PET-OMat-S (machine-learned potential) gives BeMn3O6 in R3, No. 146 a Hill-averaged shear modulus GH of 58.45 GPa, a VRH Young's modulus of 151.5 GPa, an elastic stiffness coefficient c11 of 302.0 GPa, an elastic stiffness coefficient c12 of 100.9 GPa, an elastic stiffness coefficient c13 of 60.63 GPa and an elastic stiffness coefficient c33 of 148.2 GPa.

revTPSS gives InGa3As2Sb2 in R3m a calculated bandgap of 0.00 eV.

r²SCAN predicts that RbLiHgTe2 in I-4m2, No. 119 has a hole conductivity effective mass (directional harmonic mean) of 0.292 m₀.

GGA-PBEsol gives KAlS2 in P-4m2, No. 115 a heat of formation of -1.14 eV atom⁻¹.

HSE12s predicts that rock-salt SnP in Fm-3m has a density of states N(E) averaged over approximately EF ± 0.2 eV of 0.290 states/eV per atom and an average Fermi velocity of 15.20 10⁵ m/s.

r²SCAN predicts that Mo3Ag in P2/m, No. 10 has a density of states N(E) averaged over approximately EF ± 0.2 eV of 0.731 states/eV per atom and an average Fermi velocity of 4.080 10⁵ m/s.

GGA-PBEsol predicts that anatase-type SnO2 in I41/amd has a lowest optical phonon frequency at Γ (imaginary shown as negative) of 145.0 1/cm.

r²SCAN gives Li3SbSe2S2 in Fmm2, No. 42 a calculated bandgap of 2.02 eV.